DD-RSH-CAM predicts that Pd_i in ordered Hf0.5Zr0.5O2 [P21] (ordered phase of the alloy) (remark: a lower state may be missing; this method missed its lab check on levels) has an emission linewidth at room temperature for electron capture by the +2 charge state of 0.81 eV.

harmonic transition-state theory on r2SCAN+rVV10//rev-vdW-DF2 predicts that the reaction Si3H8* → SiH3SiH2* + SiH3* on Ru/Si-terminated CsCl-type RuSi(110) precovered with 6.2 CO per nm² (slab area 0.97 × 10⁻¹⁴ cm² per cell) (remark: the same calculation in rev-vdW-DF2 missed its lab check on clean surfaces' barriers; the barrier may be too high, as the path starts above the reactants' lowest state; the saddle has no imaginary mode on a rigid slab; the surface itself rearranges) has a base-10 logarithm of the per-site reverse rate constant in s⁻¹ at 300 °C and unit coverages of -8.5 and a log10(sr) at 300 °C, with sr the reactive sticking coefficient without blocking by the layer of -3.0.

HSE06 predicts that F on O's site next to Ge on La's site in hexagonal La2O3 [P-3m1] (charge +1, spin 1/2, on the O site with 6 La at a mean 2.73 Å, about Cs symmetry, nucleus: La with 7 O at 2.36 to 2.78 Å, 3.92 Å from the atom with the most spin, mean of 2 alike) (remark: this charge is never the stable one) has a net spin within the atom's Voronoi cell of 0.005 electrons, a Nd↑ − Nd↓ in the atom's PAW sphere of 0.002 electrons and a f-projected spin magnetization within the atom's PAW sphere of 0.001 electrons.

r²SCAN gives a V_O–NH complex near the o-Hf0.5Zr0.5O2(100)/a-Al2O3 interface (within non-crystalline Al2O3, 0.0 Å from interface no. 1) (remark: one site in one model; the passivant doesn't stay bonded at the defect; not checked against measurements) an energy released on binding a free NH radical (positive if bound), charge +1 throughout of 4.13 eV.

PBEsol ΔSCF on r2SCAN+rVV10 geometries gives a C atom (in a molecule with no bond to the surface; bonded to O and Co; one of 6 alike) of intact adsorbed dicobalt hexacarbonyl tert-butylacetylene on NH2/NH-terminated β-Si3N4(0001) with 6.0 NH2 nm⁻² and 6.0 NH nm⁻² (adsorption density 0.67 nm⁻²) (remark: its lab check passed, but had no case like this; less sure, as electrons probably drifted into a level that the hole pulls down) a C 1s BE (vs. E_vac of the adsorbate-free surface, one-point calibration to experiment) of 292.22 eV.

r2SCAN+rVV10//rev-vdW-DF2 gives the elementary step CH3CH2I* → CH3CHI* + H* on CO-covered Ir(111) with 7.8 preadsorbed CO per nm² (slab area 1.03 × 10⁻¹⁴ cm² per cell) (remark: the same calculation in rev-vdW-DF2 missed its lab check on clean surfaces' barriers; the layer rearranges into a higher form than its reference, and a lower one may exist; the barrier may be too high, as the path starts above the reactants' lowest state) a barrier height from the adsorbed reactant to the transition state of 1.49 eV.

r2SCAN with semicore states gives an O atom (bonded to 1 In and 3 Ga at 1.95 to 2.30 Å) in amorphous In-Ga-Zn-O (In:Ga:Zn = 1:4:1) (non-defective cell, melt-quench realization 5) (remark: such values missed their lab check; a learned potential made the glass) a C_Q (e²qQ/h) of ¹⁷O of 2.14 MHz.

r²SCAN gives a Zn atom (bonded to 4 O; 2.53 Å from the defect) at interstitial H (charge +1; as a hydroxyl; nearest metals Zn at 2.5 Å, In at 2.6 Å, In at 2.7 Å, Zn at 2.9 Å and In at 3.1 Å) in amorphous In-Ga-Zn-O (In:Ga:Zn = 2:1:2) (remark: not checked against measurements; a learned potential made the glass; without the cell's charged background, about 0.2 eV higher per unit of positive charge; with the core hole its sign may differ) a ΔEB(Zn 1s, initial state) with respect to the pristine-film Zn average of -0.22 eV and a Zn 1s BE shift (initial state only, same atom, defective minus pristine) of 0.05 eV.

HSE06 predicts that a V_O-Zr_Hf pair in monoclinic HfO2 [P21/c] (charge -1, spin 1/2, on the O site with 4 Hf at a mean 2.20 Å, about C1 symmetry, nucleus: Hf with 6 O at 2.08 to 2.21 Å, 3.27 Å from the atom with the most spin) (remark: hardly checked against measurements for such a metal; the orbital term is left out, and may be large; the isotropic part lacks core polarization) has a principal component of A(¹⁷⁷Hf) with the smallest absolute value of -8.11 MHz, an intermediate-magnitude principal value of the ¹⁷⁷Hf hyperfine tensor of -22.9 MHz and a principal component of A(¹⁷⁷Hf) with the largest absolute value of -26.0 MHz.

rev-vdW-DF2 predicts that H2 adsorbate on delta-Ni2Si(100) indexed with b < a < c, Ni termination, precovered with H at 11.5 nm⁻² (slab area 1.05 × 10⁻¹⁴ cm² per cell) has a net charge of the adsorbed species by Bader analysis of 0.00 e, a work function change upon adsorption, ΔΦ of -0.32 eV and a highest-frequency harmonic mode of the adsorbate of 3053 cm-1.

rev-vdW-DF2 gives SiH2Cl2 adsorbed on the silicon-terminated (112) face of tetragonal WSi2 already covered with 8.0 chlorine atoms per square nanometer (slab area 1.24 × 10⁻¹⁴ cm² per cell) (remark: the surface itself rearranges; the layer rearranges into a lower form than its reference; the layer has a lower arrangement that the search missed; may include a further rebuilding of the surface) a net charge of the adsorbed species by Bader analysis of 0.01 e, a work function change upon adsorption, ΔΦ of 0.12 eV and a highest-frequency harmonic mode of the adsorbate of 2218 cm-1.

LAK on r2SCAN+rVV10 geometries predicts that 2H-WS2 (P63/mmc) with Sb on 1% of the S sites (3.7×10²⁰ cm⁻³) (bulk layered crystal, periodic array of neutral dopants, at the undoped r2SCAN+rVV10 lattice, no spin-orbit coupling) (remark: the same calculation in HSE06 missed its lab check) has a calculated host band gap change from the same number of free holes alone (jellium countercharge, no dopant atoms) of 0.002 eV, a Drude effective mass of the pure host with as many valence-band holes on a homogeneous negative background of 0.693 m_e and an unscreened plasmon energy of the undoped host at matched hole density in a homogeneous neutralizing background of 0.856 eV.

r2SCAN+rVV10 predicts that the reaction In* + F* + H2O(g) → In(OH)* + HF(g) at a top In atom (originally bonded to 3 O and 3 F) on surface-fluorinated bixbyite In2O3(111) (F coverage: 3.4 atoms/nm²) (periodic surface cell, 1.78 nm² in area) (remark: not checked against measurements) has a reaction energy of ligand uptake of 0.14 eV.

r2SCAN with HSE06 band edges predicts that interstitial Cr in MgZn7Se8 [F-43m] (an ordered alloy) (remark: a lower state may be missing) has a ZPL energy for electron capture by the +2 charge state of 1.65 eV, a relaxation energy for electron capture in charge state +2 of 0.48 eV and an emission linewidth at room temperature for electron capture by the +2 charge state of 0.38 eV.

HSE06 on r2SCAN geometries predicts that an extra Al atom in borosilicate glass with four B to 15 Si (charge +1, mean over cells) (remark: not checked against measurements; the glass is a bond-switching model) has a migration energy barrier to a distance of 10 Å, referenced to the lowest site of 2.35 eV.

PBEsol at r2SCAN's lattice gives interstitial Na in diamond cubic Si [Fd-3m] (charge +1, Td symmetry, local vibrational mode: the only one, mostly of atoms other than the defect's Na, 3-fold degenerate) (remark: may depend on the cell's size and k-points) a mode frequency (harmonic) of 517 cm-1.